Simulation summary

With r2SCAN+rVV10, we obtain for a free-standing (001) film of 6 cation layers cut from polar orthorhombic (Pca21) Hf0.5Zr0.5O2 (polar axis c, Hf and Zr in alternate planes, 1×2 cell, with 1 × (O²⁻ added on the positive face and O²⁻ taken off on the negative face) per 53 Å² cell) (remark: not checked against measurements; it may have no barrier to the lower form; only metastable) a polar displacement of the cations relative to the anions in the film's middle (in-plane magnitude) of 0.016 Å.
Calculations on a slab model of the orthorhombic Pbcn ZrO₂ (111) surface (free-standing, 5 cation layers) (planes indexed using lattice constants 5.0, 5.6, 5.2 Å, after adsorption of 1 HF on each face of the 48 Å² cell) with r2SCAN+rVV10 (remark: not checked against measurements; the Pbcn crystal isn't quite a minimum; it may have no barrier to the lower form; only metastable) yield a polar displacement of the cations relative to the anions in the film's middle (in-plane magnitude) of 0.115 Å and a polar displacement of the cations relative to the anions in the film's middle (out-of-plane magnitude) of 0.003 Å.